Al$_2$RhRu$_3$Ti$_2$ (space group P4/mmm)
functional: PBEsol
density of states within about 0.2 eV of the Fermi level: 0.341 states/eV per atom

FeMo$_4$Tb$_9$ (space group P6$_3$/mmc)
functional: PBE
lattice constant a: 9.382 Å
lattice constant c: 8.859 Å

Ca2AlTaO6 (space group P4/mmm)
functional: SevenNet-l3i5 (machine-learned potential)
shear modulus (Hill average): 97.08 GPa
Young's modulus (Hill average): 245.9 GPa
elastic constant C11: 376.1 GPa
elastic constant C12: 97.24 GPa
elastic constant C13: 98.84 GPa
elastic constant C33: 260.2 GPa

AlMo$_2$Zr$_3$N$_6$ (space group P3m1)
functional: r²SCAN
computed band gap: 0.00 eV

Ti$_2$NaCAs (space group P4mm), uniaxial strain ε = -2.4% along [100]
functional: RPBE
energy relative to the unstrained cell: 3.406 meV/atom
uniaxial stress, positive in tension: -2.009 GPa

monoclinic GaAlO3 (space group C2/m), +0.8% uniaxial strain along [100]
functional: PBEsol
hole mass (harmonic mean over directions): 4.304 m_e
energy relative to the unstrained cell: 0.344 meV/atom
uniaxial stress, positive in tension: 1.291 GPa

Cd$_2$AsCl (space group R3m)
functional: WC
remark: doubtful
elastic constant C11: 55.22 GPa
elastic constant C12: 66.98 GPa
elastic constant C13: 21.31 GPa
elastic constant C33: 30.85 GPa
elastic constant C44: 4.72 GPa

Mn$_5$B$_2$Si (space group I4/mcm)
functional: PET-OMat-S (machine-learned potential)
energy of formation: -0.46 eV per atom